Calculated properties

formula, system, functional, remark, result
"phosphosilicate glass (P/Si molar ratio 0.125, simulated as Si32P4O74)", "reaction P=O + HCl → P(Cl)-OH of one molecule with one P=O bond, for one 1.45 Å P=O bond giving a low transition state and a low product, where the attacked P has 4 O nearest neighbours and the double-bonded O has 1 P", PBE0-D3(BJ) on r²SCAN+rVV10 geometries, the same calculation in r2SCAN+rVV10 missed its lab check on reaction energies; the glass is a bond-switching model, ΔEr with respect to the isolated gas molecule and the empty glass host (exothermic if < 0) 0.70 eV
AlHI2* → AlHI* + I* step on the (101) face of Al/Cu-terminated θ-CuAl2, -, r²SCAN+rVV10//rev-vdW-DF2, this method puts whole depositions too far uphill, "reaction energy relative to isolated adsorbed species, without coadsorbate interactions -0.14 eV"
reaction iPr-dad* → CH3CH(CH3)NCHCH* + CH3CH(CH3)N* on Al-terminated NiAl(100), "iPr-dad: 1,4-diisopropyl-1,4-diazabutadiene", rev-vdW-DF2, not checked against measurements, "reaction energy relative to isolated adsorbed species, without coadsorbate interactions -0.74 eV"
reaction NiCp(NO)* → Ni(NO)* + (Cp)* on Ni/Si-terminated NiSi(010) (axes b < a < c), -, r²SCAN+rVV10//rev-vdW-DF2, this method puts whole depositions too far uphill, "reaction energy relative to isolated adsorbed species, without coadsorbate interactions -0.68 eV"
"decomposition CH3NH2* → CH3* + NH2* on CuAl(001) in its η2 phase (Al/Cu-terminated, axes b < c < a)", -, optB88-vdW//rev-vdW-DF2, not checked against measurements, "reaction energy relative to isolated adsorbed species, without coadsorbate interactions -1.09 eV"
dissociation of adsorbed Hf(CH3) into Hf* and CH3* on Hf/N-terminated HfN(100), -, RPBE//rev-vdW-DF2, this method puts whole depositions too far uphill, "reaction energy relative to isolated adsorbed species, without coadsorbate interactions 0.47 eV"
mono-Cl-terminated Si(100)-(2×1) (one Cl bonded to each dimer atom), "etch step (*Si)2SiCl2 + F(g) → (*Si)SiCl2F + *Si• (F• breaking the Si-Si back bond; once the site has reacted with 1 Cl2), 1.18 nm² surface cell", RPBE//r²SCAN+rVV10, not checked against measurements; includes the strain of a crowded layer; the path was followed in a higher electronic state, reaction energy relative to the separated reactants -4.45 eV
clean Ge(001)-(2×1) apart from the reaction site, "reaction AsHC(CH3)3* → AsH* + H* + CH2C(CH3)2(g) (β-hydride elimination; the group's β H atom goes to a surface Ge atom that is two bonds from its site) at the two atoms of one dimer (Ge-AsHC(CH3)3 and Ge-H), 2.56 nm² surface cell", rev-vdW-DF2//r²SCAN+rVV10, not checked against measurements, "overall reaction energy, products separated 1.18 eV; surface reaction energy excluding product desorption 0.81 eV; product desorption energy 0.37 eV"
GaAs(110) with one OH on each top Ga and one H on each top As, "etch step *Ga + *AsH + HF(g) + NH3(g) → *Ga-F + *AsH-H + NH3(g) (HF splitting its H-F bond over Ga and AsH, with NH3 as the proton's relay), 1.35 nm² surface cell", HSE06-D3(BJ)//r²SCAN+rVV10, "not checked against measurements; other bonds change too; the surface is metastable, as it has a lower form", "reaction energy from the separated reactants to the separated products 1.15 eV; reaction energy to the adsorbed products, referenced to the separated reactants, excluding desorption 0.39 eV"
CH3CH2OH* dissociation to CH3CHOH* + H* on Cl/Ir(111) with 7.8 Cl atoms/nm², surface cell area 1.03 nm², r²SCAN+rVV10//rev-vdW-DF2, "not checked against measurements; the layer rearranges into a higher form than its reference, and a lower one may exist; the search may have missed a lower arrangement of the layer", "reaction energy relative to isolated adsorbed species, without coadsorbate interactions 0.87 eV"
hydrogenated amorphous SiC with 42 atomic percent hydrogen (simulated as Si40C44H60), "reaction Si-H + H2S → Si-SH + H2 of one molecule with one Si-H bond, mean value for 3 representative bonds", rev-vdW-DF2 on r²SCAN+rVV10 geometries, the same calculation in r2SCAN+rVV10 missed its lab check on reaction energies; the glass is a bond-switching model, "ΔEr (free gas + empty glass → reacted glass + free gaseous byproduct, < 0 if favorable) 0.32 eV"
elementary step Al(CH3CH(CH2)CH3)F2* → CH3CH(CH2)CH3* + AlF2* on Ni2Al3(10-11) with Al termination, -, RPBE//rev-vdW-DF2, this method puts whole depositions too far uphill, "reaction energy relative to isolated adsorbed species, without coadsorbate interactions 0.35 eV"
the reaction HCOOH* → HCOO* + H* on Mo(321) precovered with 10.8 F per nm², 1.11 nm² cell, r²SCAN+rVV10//rev-vdW-DF2, not checked against measurements, "reaction energy relative to isolated adsorbed species, without coadsorbate interactions -0.68 eV"
the reaction CH3CH2I* → CH3CHI* + H* on Ru(0001) precovered with 2.9 tmm per nm², "1.02 nm² cell, tmm: trimethylenemethane", optB88-vdW//rev-vdW-DF2, not checked against measurements, "reaction energy relative to isolated adsorbed species, without coadsorbate interactions 0.65 eV"
the reaction Ti(CH3CH(CH2)O)(CH3CH(CH3)O)* → Ti(CH3CH(CH3)O)* + CH3CH(CH2)O* on Si/Ti-terminated Ti5Si3(0001), -, optB88-vdW//rev-vdW-DF2, this method puts whole depositions too far uphill; the program warned about an electronic state, "reaction energy relative to isolated adsorbed species, without coadsorbate interactions 0.48 eV"
4H-SiC(0001) with H on all other sites, "reaction SiH3CH3(g) → SiH2CH3* + H* (dissociative adsorption) at two neighbouring top atoms (bare Si and bare Si), 0.98 nm² surface cell", r²SCAN+rVV10, not checked against measurements; its electronic state is in doubt, reaction energy from separated reactants to product -2.95 eV
α-cristobalite SiO2(101) at a hydroxyl coverage of 4.9 nm⁻² (one OH per silanol Si), "reaction O-Ga(NMe2)2* + NH3 → O-Ga(NH2)(NMe2)* + HNMe2 (co-reactant's ligand exchange; following O-H* + Ga(NMe2)3 → O-Ga(NMe2)2* + HNMe2; the grafted Ga is bonded to one O and one OH of the surface), 1.63 nm² supercell", r²SCAN+rVV10, not checked against measurements, reaction energy from separated reactants to separated products 0.61 eV; energy of reaction ΔEr at the most favourable site studied (reactants and products both separated) 0.02 eV; ΔE_rxn from separated reactants to products still adsorbed on the surface -0.90 eV; gaseous product desorption energy 1.51 eV
reaction Ru(Me-amd)(CO)2* → Ru(CO)2* + Me-amd* on Al/Ru-terminated RuAl(110), "Me-amd: N,N'-dimethylacetamidinate", r²SCAN+rVV10//rev-vdW-DF2, this method puts whole depositions too far uphill; the slab's lower magnetic state isn't used, "reaction energy relative to isolated adsorbed species, without coadsorbate interactions -0.05 eV"
the reaction NH3* + F* → NH2* + HF* on Rh(100), -, optB88-vdW//rev-vdW-DF2, not checked against measurements, "reaction energy relative to isolated adsorbed species, without coadsorbate interactions 0.33 eV"
β-ZrF4(100), "ligand transfer F* + Al(C2H5)3 → C2H5* + AlF(C2H5)2, which hands C2H5 to a top Zr atom (originally bonded to 6 F), 1.54 nm² cell", ωB97M-V//r²SCAN+rVV10, not checked against measurements; the product has a lower form, reaction energy from the separated reactants to the separated products 0.63 eV; E_des of the gaseous product 2.50 eV
the reaction SiCl4* → SiCl3* + Cl* on Ni-terminated δ-Ni2Si(100) (axes b < a < c) precovered with 13.4 Si per nm², 1.05 nm² cell, optB88-vdW//rev-vdW-DF2, not checked against measurements; the surface itself rearranges, "reaction energy relative to isolated adsorbed species, without coadsorbate interactions -1.43 eV"
amorphous La2Hf2O7, "reaction La-O + HF → La-F + H-O of one molecule with one La-O bond, at one 2.4 Å bond picked as typical, with the attacked La bonded to 7 O, and the leaving O to 1 Hf and 2 La at angles of 100° and 106° to the bond", PBE0-D3(BJ) on r²SCAN+rVV10 geometries, the same calculation in r2SCAN+rVV10 missed its lab check on reaction energies; a learned potential made the glass; other bonds change too; the search is unsure in glasses with a metal; the molecule falls apart with no barrier; the attacked bond doesn't fully break, ΔEr with respect to the isolated gas molecule and the empty glass host (exothermic if < 0) -1.23 eV
CH3CHCHC(ads) → CH2CHCHC(ads) + H(ads) on the Pt(111) surface, -, RPBE//rev-vdW-DF2, not checked against measurements, "reaction energy relative to isolated adsorbed species, without coadsorbate interactions 0.19 eV"
the reaction Si3H8* → SiH3SiHSiH3* + H* on Si-terminated C54-TiSi2(111) precovered with 5.9 I per nm², 1.36 nm² cell, rev-vdW-DF2, "not checked against measurements; it may split as it lands; the surface itself rearranges; the layer rearranges into a higher form than its reference, and a lower one may exist; the layer has a lower arrangement that the search missed", "reaction energy relative to isolated adsorbed species, without coadsorbate interactions -0.04 eV"
step NH3* + I* -> NH2* + HI* over Al-terminated D0₂₃ ZrAl3(110), -, optB88-vdW//rev-vdW-DF2, not checked against measurements, "reaction energy relative to isolated adsorbed species, without coadsorbate interactions 0.98 eV"
dissociation of adsorbed cyclo[CH2CH2CHCHCH] into adsorbed cyclopentadiene and H on the Si-terminated (110) surface of Mo5Si3, -, r²SCAN+rVV10//rev-vdW-DF2, not checked against measurements, "reaction energy relative to isolated adsorbed species, without coadsorbate interactions -0.39 eV"
"(0001)-oriented α-Al2O3 with a hydroxylated surface, 15.3 bridge-bonded OH per nm²", "reaction O-H* + (O)2BCl* → (O)3B* + HCl (later ligand exchange; following O-H* + BCl3 → O-BCl2* + HCl and then O-H* + O-BCl2* → (O)2BCl* + HCl; the grafted B is bonded to two O and one OH of the surface), 1.37 nm² surface cell", RPBE//r²SCAN+rVV10, not checked against measurements, "overall reaction energy, products separated -0.15 eV; surface reaction energy excluding product desorption -0.28 eV; product desorption energy 0.13 eV"
clean Ni(111), "etch step Cl2(g) → 2 Cl (each on 3 Ni) (Cl2 breaking its Cl-Cl bond), 0.83 nm² surface cell", rev-vdW-DF2//r²SCAN+rVV10, not checked against measurements, reaction energy relative to the separated reactants -4.38 eV
reaction H2* → 2 H* on Si-terminated tetragonal WSi2(112) precovered with 14.5 Si per nm², surface cell area 1.24 nm², r²SCAN+rVV10//rev-vdW-DF2, not checked against measurements; the surface itself rearranges; the layer rearranges into a lower form than its reference; an adsorbed state may be short-lived; the search may have missed a lower arrangement of the layer, "reaction energy relative to isolated adsorbed species, without coadsorbate interactions -1.30 eV"
"*MoI4 + *H → *MoI3 + *HI on MoSi2(10-11) (hexagonal, Si-terminated)", -, rev-vdW-DF2, this method puts whole depositions too far uphill; the surface itself rearranges, "reaction energy relative to isolated adsorbed species, without coadsorbate interactions 1.15 eV"
the reaction cyclo[C(CH2CH3)CH2CH2CH2CH]* → cyclo[C(CH2CH3)CH2CH2CHCH]* + H* on Co/Si-terminated CoSi2(110), -, RPBE//rev-vdW-DF2, not checked against measurements, "reaction energy relative to isolated adsorbed species, without coadsorbate interactions 0.34 eV"
"splitting of surface-bound CHCHC into surface-bound CHC and CH on the Si-terminated (210) face of HfSi (b shortest, a longest)", -, rev-vdW-DF2, not checked against measurements, "reaction energy relative to isolated adsorbed species, without coadsorbate interactions 0.70 eV"